r²SCAN+rVV10+SOC run on MgCdHgS3 in Imm2, (010) surface, 8.2 Å film finished: EA = 4.24 eV
WC run on AlNbO4 in C2/c, (010) surface, 10.1 Å film finished: EA = 4.28 eV
GGA-PBEsol run on NaAuO2 in Cmcm, (100) surface, 3.6 Å film finished: EA = 3.15 eV
r²SCAN run on rhombohedral GaAlAsSb (11-20) surface in No. 160, slab thickness = 6.3 Å finished: EA = 4.78 eV
AM05 run on BiF3 in Pnma, (100) surface, 9.8 Å film finished: EA = 2.81 eV
HSE06+D3(BJ) run on orthorhombic Bi2Sb2S3Se3 in No. 26, atomically thin sheet, 1-layer (remark: doubtful) finished: EA = 4.47 eV
HSE run on monoclinic Cd2ZnS2Te (010) surface in No. 8, slab thickness = 8.3 Å finished: EA = 3.62 eV
HSE run on Ca3Zn2As4 in C2/m, (010) surface, 4.1 Å film finished: EA = 2.83 eV
r²SCAN run on BeHgZnTe3 in Imm2, (010) surface, 6.4 Å film finished: EA = 3.76 eV
r²SCAN+D3(BJ)-ATM run on cubic CdHfF6 (001) surface in No. 225, slab thickness = 12.6 Å finished: EA = 3.93 eV
HSE run on trigonal UCu2P2 (11-20) surface in No. 164, slab thickness = 5.8 Å (remark: doubtful) finished: EA = 3.57 eV
r²SCAN run on ilmenite-type nickel titanium oxide (11-20) surface, slab thickness = 10.0 Å (remark: not the ground state) finished: EA = 5.00 eV